Simulation summary

According to HSE06, C on O's site in wurtzite ZnO (P63mc) (charge -1, spin 1/2, about C1 symmetry, nucleus: Zn with 1 C at 1.95 Å and 3 O at 1.99 to 2.03 Å, 1.95 Å from the atom with the most spin) (remark: the isotropic part lacks core polarization) has an isotropic ⁶⁷Zn hyperfine coupling a of 42.8 MHz and an axial ⁶⁷Zn hyperfine coupling b (A∥ = a + 2b) of 6.30 MHz.

According to PBEsol on HSE06 geometries, the complex formed by Hf on the In site and the Zn vacancy in InGaZnO4 (P2/m) (Ga and Zn ordered in rows, charge 0, spin 1/2, on the In site with 6 O at a mean 2.19 Å, about C1 symmetry, nucleus: Zn with 4 O at 1.97 to 1.99 Å, 1.99 Å from the atom with the most spin) (remark: this charge is never the stable one; the isotropic part lacks core polarization) has an isotropic ⁶⁷Zn hyperfine coupling a of -14.1 MHz and an axial ⁶⁷Zn hyperfine coupling b (A∥ = a + 2b) of -1.65 MHz.

According to r²SCAN on HSE06 geometries, the complex formed by an In substitutional and a Zn substitutional in Si (charge 0, spin 1/2, about Cs symmetry, nucleus: Zn with 3 Si at 2.32 to 2.38 Å and 1 In at 2.89 Å, part of the defect, 2.38 Å from the atom with the most spin) (remark: the cell is far too small for this state; the isotropic part lacks core polarization) has an isotropic ⁶⁷Zn hyperfine coupling a of -8.44 MHz and an axial ⁶⁷Zn hyperfine coupling b (A∥ = a + 2b) of 6.21 MHz.

According to DD-PBE0 on HSE06 geometries, Zn on the Si site in 4H-SiC (4H polytype, charge 0, spin 1, on the hexagonal site of Si, about Cs symmetry, nucleus: Zn with 4 C at 1.96 to 2.12 Å, part of the defect, 2.12 Å from the atom with the most spin) (remark: the isotropic part lacks core polarization) has an isotropic ⁶⁷Zn hyperfine coupling a of -34.9 MHz and an axial ⁶⁷Zn hyperfine coupling b (A∥ = a + 2b) of -5.66 MHz.